With rev-vdW-DF2, we obtain for ZrPdAl (P63/mmc) an enthalpy of formation of -0.68 eV atom⁻¹.

Calculations on Ti₄CuAgAl₆ (C2/m) with r²SCAN yield a cell parameter a of 7.826 angstrom, a unit-cell parameter b of 7.791 angstrom, a lattice parameter c of 6.427 angstrom, a D_calc of 4.669 g/cm3, a nearest-neighbor distance averaged over all atoms of 2.742 angstrom and a conventional unit-cell parameter β of 107.7 degrees.

Calculations on O1-NiO2 (P-3m1) with HSE06+D3 yield a lowest zone-center optical phonon frequency (negative if imaginary) of 575.7 1/cm.

Calculations on K₂Li₂ZrTe₄ (C222) with PET-OMat-S+D3(BJ) (machine-learned potential) yield a lowest zone-center optical phonon frequency (negative if imaginary) of 31.15 1/cm.

Calculations on ordered Ba₀.₅Sr₀.₅HfO₃ (R3) with MS0 yield an enthalpy of formation of -3.50 eV atom⁻¹.

With HSE06, we obtain for AgCuZnSiSe₄ (I-4) (-1% biaxial strain in the (100) plane) a lattice parameter c of 11.58 angstrom, a D_calc of 5.296 g/cm3, a nearest-neighbor distance averaged over all atoms of 2.378 angstrom, a shortest Si–neighbor distance in the first coordination shell of 2.295 angstrom, a maximum first-shell bond length around silicon of 2.296 angstrom and a perpendicular strain ε_⊥ along the (100) normal of 1.218 %.

Calculations on RuPdP (F-43m) with HSEsol yield a calculated E_g of 0.00 eV.

With r²SCAN, we obtain for ScCu₃Al₂O₆ (P-3m1) a m_e* of 0.67 m₀.

Calculations on NiIrCo₂ (F222) with r²SCAN yield a V/N of 11.8 A^3/atom.

With HSE06+D3(BJ), we obtain for RbTaOBr₄ (C2) an arithmetic mean of the Voigt and Reuss shear moduli of 15.29 GPa, an aggregate Young's modulus Y (VRH) of 36.83 GPa and a Poisson's ratio (Hill) of 0.205.

With r²SCAN, we obtain for SrLiBi (P-6m2) (remark: without LO-TO splitting) a maximum zone-center phonon frequency (no LO-TO splitting) of 362 1/cm.

With HSE06, we obtain for BaMn₂Sb₂ (I4/mmm) (+3% uniaxial strain along [100]) (remark: not the ground state; doubtful) a strain energy E_s of 6.031 meV atom⁻¹ and a uniaxial stress (tension positive) of 2.158 GPa.

With r²SCAN, we obtain for W₂Nb (Cmcm) (+2.4% biaxial strain in the (100) plane, other dimensions held) a lowest zone-center optical phonon frequency (negative if imaginary) of 116.5 1/cm.

Calculations on Sc₂TiN₂ (Immm) with PBEsol yield a V/N of 12.7 A^3/atom.

Calculations on NbCoIrSi2 (I-4m2) with HSE12 (remark: doubtful: the cells may be in different spin or electronic states, so their differences needn't come from the stated change; without LO-TO splitting) yield a maximum zone-center phonon frequency (no LO-TO splitting) of 590 1/cm.

Calculations on Zr2PdAl3 (R-3m) with HSE06 yield a B_0 of 134 GPa.